First-principles data

## Hf5Ga2Sb (I4/mcm, #140)
DFT (r2SCAN) results
mean Bader charge (Hf): 0.98 e
mean Bader charge (Ga): -1.54 e
mean Bader charge (Sb): -1.83 e

## Bi3AmS6 (P2_1/m, #11)
r²SCAN+rVV10 results
mean Bader charge (Bi): 1.37 e
mean Bader charge (Am): 1.78 e
mean Bader charge (S): -0.98 e

## Ta4SiSb2 (I4/mcm, #140)
DFT (r2SCAN) results
colour CIELAB (L*): 77
colour CIELAB (a*): 0.00
colour CIELAB (b*): 1
colour CIELAB (C*): 1

## Ba2ErCl7 (P2_1/c, #14)
r²SCAN+rVV10 shifted to the HSE06 gap results
refractive index at long wavelengths: 1.80
electronic permittivity: 3.23
refractive index at 589 nm: 1.82
birefringence at long wavelengths: 0.017
birefringence at 589 nm: 0.019
Abbe number: 45

## CrTi2Te4 (C2/m, #12)
DFT (r2SCAN) results
shear modulus: 33.1 GPa
Young's modulus: 81.9 GPa
Poisson ratio: 0.24
density: 6.16 g/cm³
hydrostatic bulk modulus: 51.8 GPa
universal anisotropy index: 0.10

## Li3Nd2YSe6 (C2/m)
DFT (r2SCAN) results
nearest neighbours (Li–Se): 2.82 Å
nearest neighbours (Y–Se): 2.87 Å
nearest neighbours (Nd–Se): 2.95 Å

## Mg2Rh4AlSn (P4/mmm, #123)
DFT (r2SCAN) results
resistivity times mean free path along worst axis: 21.4 ×10⁻¹⁶ Ω m²

## TiTa2Pd (P4mm, #99)
DFT (r2SCAN) results
mean Bader basin volume (Ti): 11.1 Å³
mean Bader basin volume (Ta): 17.8 Å³
mean Bader basin volume (Pd): 20.6 Å³